NiMg₃O₄ [Pm3̄m, no. 221], -3% axial strain in the [110] direction; GGA-PBEsol; volume per atom: 9.0 Å³ per atom